DFT results

PBE0-D3(BJ)/SMD//B3LYP-D4 run on aqueous cleavage of the Si-C bond of Si(OH)3-CH2NH2 (a cluster model of a low-k film, as made or after a plasma) by HF2⁻, 3 further explicit waters, etchant at 1 mol/L, associative path (remark: this method missed its lab check) finished: Gibbs energy of the reactant complex relative to the separated reactants (25 °C) = -25.6 kJ/mol, Gibbs energy of the first transition state relative to the separated reactants (Si-F forms, 25 °C) = 10.4 kJ/mol, Gibbs energy of the intermediate relative to the separated reactants (adduct, 25 °C) = -2.8 kJ/mol, Gibbs energy of the second transition state relative to the separated reactants (Si-C breaks and H transfer, 25 °C) = 88.7 kJ/mol, Gibbs energy of the product complex relative to the separated reactants (25 °C) = -120.5 kJ/mol
PBE0-D3(BJ)/SMD//B3LYP-D4 run on the aqueous cleavage of the Si-N bond of Si(NH2)3-NHSiH3 (a cluster model of silicon nitride) by F⁻ with NH4⁺, 3 further explicit waters, etchant at 1 mol/L, its parts already together, associative path (remark: this method missed its lab check) finished: Gibbs energy of the reactant complex relative to the separated reactants (25 °C) = 15.8 kJ/mol, Gibbs energy of the first transition state relative to the separated reactants (Si-F forms, 25 °C) = 51.6 kJ/mol, Gibbs energy of the first intermediate relative to the separated reactants (adduct, 25 °C) = 33.1 kJ/mol, Gibbs energy of the second transition state relative to the separated reactants (H transfer, 25 °C) = 39.3 kJ/mol, Gibbs energy of the second intermediate relative to the separated reactants (adduct, 25 °C) = 22.3 kJ/mol, Gibbs energy of the product complex relative to the separated reactants (25 °C) = -40.4 kJ/mol
r2SCAN-D4/SMD//B3LYP-D4 run on aqueous cleavage of the Si-O bond of SiF2-O in the ring SiF2O(SiH2O)4 (a cluster model of SiO2) by F⁻, 3 further explicit waters, etchant at 1 mol/L, associative path (remark: this method missed its lab check) finished: Gibbs energy of the reactant complex relative to the separated reactants (25 °C) = 19.9 kJ/mol, Gibbs energy of the first intermediate relative to the separated reactants (adduct, 25 °C) = -16.8 kJ/mol, Gibbs energy of the second transition state relative to the separated reactants (Si-O forms, 25 °C) = 2.8 kJ/mol, Gibbs energy of the second intermediate relative to the separated reactants (adduct, 25 °C) = -7.8 kJ/mol, Gibbs energy of the third transition state relative to the separated reactants (3 H transfers, 25 °C) = 18.7 kJ/mol, Gibbs energy of the third intermediate relative to the separated reactants (adduct, 25 °C) = 16.9 kJ/mol
PBE0-D3(BJ)/SMD//B3LYP-D4 run on rupture of the Si–N bond of Si(NHSiH3)2F-NHSiH3 (a model cluster for silicon nitride) by a water molecule with the aid of ethane-1,2-diamine in aqueous solution, 3 further explicit waters, etchant at 1 mol/L, associative path (remark: this method missed its lab check) finished: Gibbs energy of the reactant complex relative to the separated reactants (25 °C) = 21.8 kJ/mol, Gibbs energy of the first transition state relative to the separated reactants (Si-O forms, 25 °C) = 48.6 kJ/mol, Gibbs energy of the first intermediate relative to the separated reactants (adduct, 25 °C) = 29.4 kJ/mol, Gibbs energy of the second intermediate relative to the separated reactants (adduct, 25 °C) = 11.0 kJ/mol, Gibbs energy of the third transition state relative to the separated reactants (H transfer, 25 °C) = 29.1 kJ/mol, Gibbs energy of the third intermediate relative to the separated reactants (adduct, 25 °C) = 14.8 kJ/mol
DLPNO-CCSD(T)/CBS//B3LYP-D4 plus ωB97M-V/SMD solvation run on Ge(SiH3)(OH)2-SiH3 + H2O2 reaction in water (Ge–Si bond oxidation, cluster model of SiGe), 3 further explicit waters, etchant at 1 mol/L, multistep oxidation (remark: this method missed its lab check) finished: Gibbs energy of the reactant complex relative to the separated reactants (25 °C) = 21.5 kJ/mol, Gibbs energy of the first transition state relative to the separated reactants (Si-O forms and 2 H transfers, 25 °C) = 98.0 kJ/mol, Gibbs energy of the first intermediate relative to the separated reactants (with the bond whole, 25 °C) = 83.3 kJ/mol, Gibbs energy of the second transition state relative to the separated reactants (Ge-Si breaks, 25 °C) = 90.0 kJ/mol, Gibbs energy of the second intermediate relative to the separated reactants (with the bond broken and nothing in its place, 25 °C) = 33.4 kJ/mol, Gibbs energy of the third transition state relative to the separated reactants (Ge-O forms, O-O breaks and 2 H transfers, 25 °C) = 63.6 kJ/mol
ωB97M-V/C-PCM//B3LYP-D4 run on the aqueous cleavage of the Si-N bond of Si(NHSiH3)(OH)2-NHSiH3 (a cluster model of silicon nitride) by OH⁻, 3 further explicit waters, etchant at 1 mol/L, associative path (remark: this method missed its lab check) finished: Gibbs energy of the reactant complex relative to the separated reactants (25 °C) = -13.0 kJ/mol, Gibbs energy of the first transition state relative to the separated reactants (Si-O forms, 25 °C) = 43.6 kJ/mol, Gibbs energy of the first intermediate relative to the separated reactants (adduct, 25 °C) = 13.0 kJ/mol, Gibbs energy of the second transition state relative to the separated reactants (H transfer, 25 °C) = 46.8 kJ/mol, Gibbs energy of the second intermediate relative to the separated reactants (adduct, 25 °C) = 33.2 kJ/mol, Gibbs energy of the third transition state relative to the separated reactants (Si-N breaks and H transfer, 25 °C) = 32.1 kJ/mol
LC-ωPBE-D3(BJ)/SMD//B3LYP-D4 run on HF attack on a Si(OSiH3)(OH)F-OSiH3 cluster representing SiO2 with Si–O bond rupture in aqueous medium, 3 further explicit waters, etchant at 1 mol/L, associative path (remark: this method missed its lab check) finished: Gibbs energy of the reactant complex relative to the separated reactants (25 °C) = 21.2 kJ/mol, Gibbs energy of the first transition state relative to the separated reactants (Si-F forms and 2 H transfers, 25 °C) = 47.6 kJ/mol, Gibbs energy of the first intermediate relative to the separated reactants (adduct, 25 °C) = 27.1 kJ/mol, Gibbs energy of the second transition state relative to the separated reactants (H transfer, 25 °C) = 37.0 kJ/mol, Gibbs energy of the second intermediate relative to the separated reactants (adduct, 25 °C) = 38.2 kJ/mol, Gibbs energy of the third transition state relative to the separated reactants (Si-O breaks, 25 °C) = 48.8 kJ/mol
PBE0-D3(BJ)/SMD//B3LYP-D4 run on Si–H bond cleavage in SiH3-H by HF2⁻ in aqueous solution, 3 further explicit waters, etchant at 1 mol/L, associative path (remark: this method missed its lab check) finished: Gibbs energy of the reactant complex relative to the separated reactants (25 °C) = 24.9 kJ/mol, Gibbs energy of the first transition state relative to the separated reactants (Si-F forms and 2 H transfers, 25 °C) = 70.2 kJ/mol, Gibbs energy of the intermediate relative to the separated reactants (adduct, 25 °C) = 63.4 kJ/mol, Gibbs energy of the second transition state relative to the separated reactants (Si-H breaks and H transfer, 25 °C) = 65.7 kJ/mol, Gibbs energy of the product complex relative to the separated reactants (25 °C) = -48.8 kJ/mol
ωB97M-V/SMD//B3LYP-D4 run on the aqueous cleavage of the Si-O bond of SiF2-O in the ring SiF2O(SiH2O)2 (a cluster model of strained SiO2) by F⁻, 3 further explicit waters, etchant at 1 mol/L, associative path (remark: this method missed its lab check) finished: Gibbs energy of the reactant complex relative to the separated reactants (25 °C) = 10.9 kJ/mol, Gibbs energy of the first intermediate relative to the separated reactants (adduct, 25 °C) = -6.0 kJ/mol, Gibbs energy of the second transition state relative to the separated reactants (Si-O forms, 25 °C) = 5.9 kJ/mol, Gibbs energy of the second intermediate relative to the separated reactants (adduct, 25 °C) = -9.7 kJ/mol, Gibbs energy of the third transition state relative to the separated reactants (Si-O breaks and 3 H transfers, 25 °C) = 29.1 kJ/mol, Gibbs energy of the product complex relative to the separated reactants (25 °C) = -27.4 kJ/mol
ωB97M-V/C-PCM//B3LYP-D4 run on the aqueous cleavage of the Hf-O bond of Hf(OH)3-OTi(OH)3 (a cluster model of doped or mixed HfO2) by H2O2 (keeping its O-O bond), 3 further explicit waters, etchant at 1 mol/L, a path on which the metal first binds the new group (remark: this method missed its lab check; includes the metal's uptake of water; the metal may hold too few waters; forms with a further bridge, which can be much lower, were left out) finished: Gibbs energy of the reactant complex relative to the separated reactants (25 °C) = -87.7 kJ/mol, Gibbs energy of the first transition state relative to the separated reactants (Hf-O forms and 2 H transfers, 25 °C) = -29.9 kJ/mol, Gibbs energy of the first intermediate relative to the separated reactants (with the bond whole and a new group other than water on the metal, 25 °C) = -87.2 kJ/mol, Gibbs energy of the second transition state relative to the separated reactants (Hf-O forms and 2 H transfers, 25 °C) = -25.6 kJ/mol, Gibbs energy of the second intermediate relative to the separated reactants (with the bond whole and a new group other than water on the metal, 25 °C) = -52.0 kJ/mol, Gibbs energy of the third transition state relative to the separated reactants (Hf-O breaks, 25 °C) = 9.7 kJ/mol
PBE0-D3(BJ)/SMD//B3LYP-D4 run on Si-O bond-breaking step for hydridosilsesquioxane (cluster model SiH2(OSiH3)-OSiH3) reacting with the HF/H3O⁺ pair in water, 3 further explicit waters, etchant at 1 mol/L, its parts already together, associative path (remark: this method missed its lab check) finished: Gibbs energy of the reactant complex relative to the separated reactants (25 °C) = 35.2 kJ/mol, Gibbs energy of the first transition state relative to the separated reactants (Si-F forms and 2 H transfers, 25 °C) = 65.1 kJ/mol, Gibbs energy of the first intermediate relative to the separated reactants (adduct, 25 °C) = 59.2 kJ/mol, Gibbs energy of the second intermediate relative to the separated reactants (adduct, 25 °C) = 42.4 kJ/mol, Gibbs energy of the third transition state relative to the separated reactants (Si-O breaks and 3 H transfers, 25 °C) = 62.2 kJ/mol, Gibbs energy of the product complex relative to the separated reactants (25 °C) = 24.3 kJ/mol
ωB97M-V/SMD//B3LYP-D4 run on HCl attack on a Ga(OH)2(H2O)-OGa(OH)2(H2O) cluster representing Ga2O3 with Ga–O bond rupture in aqueous medium, 3 further explicit waters, etchant at 1 mol/L, its parts already together, a path on which the metal first binds the new group (remark: this method missed its lab check; includes the metal's uptake of water; the metal may hold too few waters; forms with a further bridge, which can be much lower, were left out) finished: Gibbs energy of the reactant complex relative to the separated reactants (25 °C) = -32.7 kJ/mol, Gibbs energy of the first transition state relative to the separated reactants (Ga-Cl forms, 25 °C) = -10.5 kJ/mol, Gibbs energy of the intermediate relative to the separated reactants (with the bond whole and a new group other than water on the metal, 25 °C) = -45.2 kJ/mol, Gibbs energy of the second transition state relative to the separated reactants (Ga-O breaks, 25 °C) = -18.9 kJ/mol, Gibbs energy of the product complex relative to the separated reactants (25 °C) = -30.4 kJ/mol
r2SCAN-D4/SMD//B3LYP-D4 run on aqueous-phase Ge–O bond-breaking reaction between H3PO4 and Ge(OH)3-OH, 3 further explicit waters, etchant at 1 mol/L, associative path (remark: this method missed its lab check) finished: Gibbs energy of the reactant complex relative to the separated reactants (25 °C) = 5.0 kJ/mol, Gibbs energy of the first transition state relative to the separated reactants (Ge-O forms and H transfer, 25 °C) = 23.3 kJ/mol, Gibbs energy of the first intermediate relative to the separated reactants (adduct, 25 °C) = 20.3 kJ/mol, Gibbs energy of the second intermediate relative to the separated reactants (adduct, 25 °C) = 17.3 kJ/mol, Gibbs energy of the second transition state relative to the separated reactants (Ge-O breaks, 25 °C) = 22.0 kJ/mol, Gibbs energy of the product complex relative to the separated reactants (25 °C) = 7.6 kJ/mol
ωB97M-V/SMD//B3LYP-D4 run on SiH(GeH3)(OH)-GeH3 + H2O2 reaction in water (Si–Ge bond oxidation, cluster model of SiGe), 3 further explicit waters, etchant at 1 mol/L, multistep oxidation (remark: this method missed its lab check) finished: Gibbs energy of the reactant complex relative to the separated reactants (25 °C) = 24.7 kJ/mol, Gibbs energy of the first intermediate relative to the separated reactants (adduct, 25 °C) = 77.5 kJ/mol, Gibbs energy of the second intermediate relative to the separated reactants (adduct, 25 °C) = 35.6 kJ/mol, Gibbs energy of the third transition state relative to the separated reactants (Ge-O forms, Si-Ge breaks, O-O breaks and H transfer, 25 °C) = 91.5 kJ/mol, Gibbs energy of the product complex relative to the separated reactants (25 °C) = -437.1 kJ/mol
ωB97M-V/SMD//B3LYP-D4 run on aqueous cleavage of the Ge-Ge bond of GeH3-GeH3 (a cluster model of germanium) by HF2⁻, 3 further explicit waters, etchant at 1 mol/L, direct path with no adduct (remark: this method missed its lab check) finished: Gibbs energy of the reactant complex relative to the separated reactants (25 °C) = 29.2 kJ/mol, Gibbs energy of the intermediate relative to the separated reactants (with the bond broken and a new group on the center, 25 °C) = 142.1 kJ/mol, Gibbs energy of the product complex relative to the separated reactants (25 °C) = 22.4 kJ/mol
PBE0-D3(BJ)/SMD//B3LYP-D4 run on the aqueous cleavage of the Ta-N bond of TaO(OH)2-NHTaO(OH)2 (a cluster model of the oxidised surface of a nitride of Ta) by HF with H3O⁺, 3 further explicit waters, etchant at 1 mol/L, its parts already together, a path on which the metal first binds the new group (remark: this method missed its lab check; includes the metal's uptake of water; the metal may hold too few waters; forms with a further bridge, which can be much lower, were left out) finished: Gibbs energy of the reactant complex relative to the separated reactants (25 °C) = -100.8 kJ/mol, Gibbs energy of the first transition state relative to the separated reactants (Ta-F forms and H transfer, 25 °C) = -84.3 kJ/mol, Gibbs energy of the intermediate relative to the separated reactants (with the bond whole and a new group other than water on the metal, 25 °C) = -141.1 kJ/mol, Gibbs energy of the second transition state relative to the separated reactants (Ta-N breaks, 25 °C) = -91.2 kJ/mol, Gibbs energy of the product complex relative to the separated reactants (25 °C) = -198.5 kJ/mol